Computed values

Si adatom on a freestanding 2H-WSe$_{2}$ monolayer was studied in HSE06 (remark: not checked against measurements), where its formation energy when neutral (from diamond-structure Si) equals 3.68 eV.
Within rev-vdW-DF2, interstitial Ti inside the layer in free-standing monolayer 2H-WS2 (remark: the same atoms are lower as another defect; not checked against measurements) is found to have a q = 0 formation energy w.r.t. hcp Ti of 4.24 eV.
P on Se's site in free-standing monolayer GeSe (puckered) was studied in HSE06 (remark: not checked against measurements), where its formation energy when neutral (from black P and solid Se) equals 1.59 eV.
Within rev-vdW-DF2, Hf substituting for Mo adjacent to V_Se in free-standing monolayer 2H-MoSe$_{2}$ (remark: a lower bound, as the guest's own compounds aren't counted; not checked against measurements) is found to have a Mo-rich formation energy for charge state q = 0, with hafnium supplied from its hcp metal of 1.22 eV and a Se-rich formation energy for charge state q = 0, with hafnium supplied from its hcp metal of 0.30 eV.
oxygen on the nitrogen site in freestanding monolayer h-BN was studied in r2SCAN+rVV10 (remark: a lower bound, as the guest's own compounds aren't counted; not checked against measurements), where its defect formation energy in the neutral charge state, B-rich limit, O$_{2}$ gas as the O reservoir equals -1.30 eV and its defect formation energy in the neutral charge state, N-rich limit, O$_{2}$ gas as the O reservoir equals 1.39 eV.
Ga_Ge point defect in unsupported puckered 2D GeS was studied in HSE06 (remark: not checked against measurements), where its formation energy when neutral (from solid Ga and diamond-structure Ge) equals 0.10 eV.
Within r2SCAN+rVV10, interstitial Se inside the layer in free-standing monolayer MoSSe (Janus 2H) (remark: the same atoms are lower as another defect; not checked against measurements) is found to have a charge-neutral formation energy relative to the elemental solid of Se of 6.22 eV.
Within r2SCAN+rVV10, niobium occupying one molybdenum site in a single layer of 2H-MoS$_{2}$ in vacuum with both in-plane lattice constants reduced by 2% (remark: a lower bound, as the guest's own compounds aren't counted; not checked against measurements) is found to have a neutral dopant formation energy in Mo-rich conditions with bcc Nb as the dopant reference of -0.15 eV and a neutral dopant formation energy in S-rich conditions with bcc Nb as the dopant reference of -2.88 eV.
Within HSE06, N_Se point defect in suspended monolayer GaSe (remark: not checked against measurements) is found to have an E$_{f}$(q = 0), N$_{2}$ gas and solid Se references of 2.63 eV.
Within rev-vdW-DF2, Re_Zr in free-standing monolayer 1T-ZrS$_{2}$ (remark: a lower bound, as the guest's own compounds aren't counted; not checked against measurements) is found to have a Zr-rich formation energy for charge state q = 0, with rhenium supplied from its hcp metal of 4.83 eV and a S-rich formation energy for charge state q = 0, with rhenium supplied from its hcp metal of 0.13 eV.
Within rev-vdW-DF2, Ti vacancy in freestanding monolayer TiS$_{3}$ (remark: the same atoms are lower as another defect; not checked against measurements) is found to have a q = 0 formation energy w.r.t. hcp Ti of 6.10 eV, a formation energy of the neutral defect under Ti-rich conditions of 6.10 eV and a formation energy of the neutral defect under S-rich conditions of 1.94 eV.
Within r2SCAN+rVV10, a vacancy of Sn in free-standing monolayer SnO (remark: not checked against measurements) is found to have an E$_{form}$ of the neutral defect relative to bulk α-Sn of 3.00 eV, a formation energy of the neutral defect under Sn-rich conditions of 3.00 eV and a formation energy of the neutral defect under O-rich conditions of 0.37 eV.
O on S's site in free-standing monolayer 1T-SnS2 was studied in r2SCAN+rVV10 (remark: not checked against measurements), where its neutral formation energy from O$_{2}$ gas and α-S equals -1.51 eV.
Within rev-vdW-DF2, Cl on As's site in free-standing monolayer arsenene (buckled honeycomb) (remark: depends on the cell's size; the same atoms are lower as another defect; not checked against measurements) is found to have an E$_{f}$(q = 0), Cl$_{2}$ gas and solid As references of 0.17 eV and a formation energy when neutral (with As from the monolayer itself and the rest from the elements) of 0.29 eV.
Zr_Se in free-standing monolayer 1T-ZrSe$_{2}$ was studied in HSE06 (remark: depends on the cell's size; the same atoms are lower as another defect; not checked against measurements), where its formation energy when neutral (from hcp Zr and solid Se) equals 4.09 eV, its formation energy of the neutral defect under Zr-rich conditions equals 1.74 eV and its formation energy of the neutral defect under Se-rich conditions equals 8.79 eV.
Al on Hf's site in free-standing monolayer 1T-HfS2 was studied in rev-vdW-DF2 (remark: depends on the cell's size; a carrier spreads over the cell; not checked against measurements), where its formation energy when neutral (from fcc Al and hcp Hf) equals 3.05 eV.
Cl_Se in free-standing monolayer 1T-PtSe$_{2}$ was studied in rev-vdW-DF2 (remark: not checked against measurements), where its E$_{f}$(q = 0), Cl$_{2}$ gas and solid Se references equals 0.32 eV.
Within r2SCAN+rVV10, Mo-site Pd in free-standing 2H-MoTe$_{2}$ single layer (remark: not checked against measurements) is found to have a neutral formation energy relative to fcc Pd and bcc Mo of 2.09 eV.
H adsorbed on free-standing monolayer 1T-SnSe$_{2}$ was studied in HSE06 (remark: depends on the cell's size; not checked against measurements), where its formation energy of the neutral defect relative to gas-phase H$_{2}$ equals 0.77 eV.
Br_Te point defect in suspended monolayer GaTe was studied in HSE06 (remark: not checked against measurements), where its formation energy of the neutral defect relative to solid Br and solid Te equals 0.83 eV.
an adatom of W on free-standing monolayer 2H-WTe2 was studied in r2SCAN+rVV10 (remark: the same atoms are lower as another defect; not checked against measurements), where its formation energy for charge state q = 0, with μ_W from body-centered cubic W equals 6.98 eV.
Within rev-vdW-DF2, B_In point defect in suspended monolayer InSe (remark: not checked against measurements) is found to have a formation energy when neutral (from α-B and solid In) of 1.70 eV.
Within HSE06, Si_Ga point defect in suspended monolayer GaS (remark: not checked against measurements) is found to have a formation energy when neutral (from diamond-structure Si and solid Ga) of 2.12 eV.
Ir on Pt's site beside a vacancy of S in free-standing monolayer 1T-PtS2 was studied in rev-vdW-DF2 (remark: a lower bound, as the guest's own compounds aren't counted; not checked against measurements), where its formation energy of the neutral defect, Pt-rich, relative to face-centred cubic Ir equals 1.87 eV and its formation energy of the neutral defect, S-rich, relative to face-centred cubic Ir equals 1.38 eV.